1. PSiTaW<sub>3</sub> (space group C2): DFT-r2SCAN V/N 14.5 Å³ per atom
2. CrIrO<sub>4</sub> (space group P-42<sub>1</sub>m): DFT-PBE V/N 10.3 Å³ per atom
3. BiBrPbTe<sub>2</sub> (space group R3m): r²SCAN+rVV10 V/N 35.0 Å³ per atom
4. As<sub>2</sub>Mn<sub>3</sub> (space group Pmc2<sub>1</sub>): DFT-r2SCAN V/N 17.7 Å³ per atom
5. F<sub>7</sub>OPS (space group P1), ISPIN = 1: r²SCAN+D4 V/N 14.6 Å³ per atom
6. CmBO3 (space group P21/c): r²SCAN+rVV10 V/N 11.2 Å³ per atom
7. Hf<sub>4</sub>LaO<sub>12</sub>Ta (space group Imm2): DFT-PBE V/N 15.1 Å³ per atom
8. BaOs<sub>2</sub>Si<sub>2</sub> (space group I4/mmm): DFT-r2SCAN V/N 20.5 Å³ per atom